Computed values

HfS4Se4Sn3 (P1), Te on the S site (TeS) (site 1 of 3), 1 in every 12 substituted by rVV10 → substitution energy E_sub 1.08 eV
LiSr2SiO4F (P21/m), Zn substituting for Li, 1 in 4 by r2SCAN+D3(BJ) → substitution energy E_sub 4.42 eV
AuBi3Ca4 (P4/mmm), Ag on the Au site (AgAu), 1 in every 4 substituted by PBEsol → substitution energy E_sub 0.83 eV
In3MgPd3 (R-3m), Ga on the In site (GaIn), 1 in every 12 substituted by PBEsol → substitution energy E_sub -0.02 eV
OZr3 (P6322), H on the O site (HO), 1 in every 6 substituted by r2SCAN → substitution energy E_sub 5.54 eV
CdGa4O7 (C2/c), Si on the Ga site (SiGa) (site 2 of 2), 1 in every 8 substituted by r2SCAN+rVV10 → substitution energy E_sub -1.30 eV
MoP2 (Cmc21), Li on the Mo site (LiMo), 1 in every 12 substituted by r2SCAN → substitution energy E_sub 2.27 eV
BaGeNi (Pnma), Sb on the Ge site (SbGe), 1 in every 8 substituted by SevenNet-0 (machine-learned potential) → substitution energy E_sub -0.59 eV
CdO4Sn3 (P21/m), F on the O site (FO) (site 1 of 4), 1 in every 16 substituted by r2SCAN+D3(BJ) → substitution energy E_sub -1.26 eV
Pt5SnSb (P4/mmm), Pb substituting for Sb, 1 in 4 by SevenNet-0 (machine-learned potential) → substitution energy E_sub 0.97 eV
NbS7SeSn3 (P3m1), Ga on the Sn site (GaSn) (site 3 of 3), 1 in every 9 substituted by r2SCAN+D3(BJ) → substitution energy E_sub 0.72 eV
Nb3Si2 (P4/mbm), Na on the Si site (NaSi), 1 in every 12 substituted by HSE06 → substitution energy E_sub 4.78 eV
Hg4S2SeTe (Pmm2), Cl on the Se site (ClSe), 1 in every 4 substituted by HSE06 (remark: doubtful: it includes the strain energy of another functional's geometry) → substitution energy E_sub 0.04 eV
C6NbTa5 (P-3m1), Mo on the Nb site (MoNb), 1 in every 4 substituted by PBEsol → substitution energy E_sub 1.44 eV
FeNiPt2 (P4/mmm), Ge on the Ni site (GeNi), 1 in every 8 substituted by PBEsol → substitution energy E_sub -0.22 eV
Cd5S7Zn2 (P1), Hg on the Cd site (HgCd) (site 5 of 5), 1 in every 10 substituted by WC (remark: doubtful: it includes the strain energy of another functional's geometry) → substitution energy E_sub 0.87 eV
In2PtY6 (P-62m), Ta on the Y site (TaY) (14-fold site), 1 in every 18 substituted by HSE06 → substitution energy E_sub 1.46 eV
BeHfSi (P63/mmc), Sn on the Si site (SnSi), 1 in every 24 substituted by PET-OMAD-S (machine-learned potential) → substitution energy E_sub 1.94 eV
FeSi2 (P4/mmm), Ru on the Fe site (RuFe), 1 in every 8 substituted by MACE-MPA-0 (machine-learned potential) → substitution energy E_sub 0.05 eV
Nb3Te4 (P63/m), Bi on the Nb site (BiNb), 1 in every 12 substituted by PET-OMAD-S (machine-learned potential) → substitution energy E_sub 2.36 eV
AgBC4N4 (P-43m), Cu substituting for B, 1 in 4 by r2SCAN+D3(BJ)-ATM (remark: doubtful: it includes the strain energy of another functional's geometry) → substitution energy E_sub 3.83 eV
Mo3O8Zn2 (P63mc), Mn on the Zn site (MnZn) (6-fold site), 1 in every 4 substituted by HSE06 (remark: doubtful: this method may have relaxed the cell to another structure than the given one) → substitution energy E_sub -1.19 eV
NbPtCu4 (F-43m), Zn substituting for Cu, 1 in 16 by r2SCAN → substitution energy E_sub -0.23 eV
Ag3Au4Bi (Pmma), Cd on the Au site (CdAu) (site 1 of 2), 1 in every 16 substituted by PBEsol → substitution energy E_sub -0.12 eV
CGe6Si5 (Pm), As on the Ge site (AsGe) (site 2 of 6), 1 in every 12 substituted by MACE-MPA-0 (machine-learned potential) → substitution energy E_sub -0.14 eV
As4Au3Ba2Cu (C222), Cd on the Au site (CdAu) (5-fold site), 1 in every 9 substituted by HSE06 → substitution energy E_sub 0.17 eV
ScRhIn5 (P4/mmm), Y substituting for Sc, 1 in 4 by AM05 (remark: doubtful: it includes the strain energy of another functional's geometry) → substitution energy E_sub -0.50 eV
MgSc4Zr (P4/mmm), Lu on the Sc site (LuSc) (next to 8 Sc and 4 Zr), 1 in every 16 substituted by MS-B86bl (remark: doubtful: it includes the strain energy of another functional's geometry) → substitution energy E_sub 0.06 eV
Al2Ga5InN8 (C222), P on the N site (PN) (next to 1 Al, 2 Ga and 1 In), 1 in every 16 substituted by PBEsol → substitution energy E_sub 2.36 eV
Pd6TaTe (P4/mmm), Pt on the Pd site (PtPd) (next to 8 Pd and 4 Ta), 1 in every 24 substituted by r2SCAN+rVV10 (remark: doubtful: it includes the strain energy of another functional's geometry) → substitution energy E_sub -0.32 eV
Cu7In (Fm-3m), Li on the Cu site (LiCu) (next to 10 Cu and 2 In), 1 in every 28 substituted by SevenNet-0 (machine-learned potential) → substitution energy E_sub -0.40 eV
Mo2FeB2 (P4/mbm), C substituting for B, 1 in 12 by HSE06 (remark: doubtful: it includes the strain energy of another functional's geometry) → substitution energy E_sub 1.96 eV